At the SOGGA level, NaAl11N12 in P1 (close pair) (remark: doubtful: it includes the strain energy of another functional's geometry) shows an interaction energy of the pair (negative for attraction) of -0.072 eV.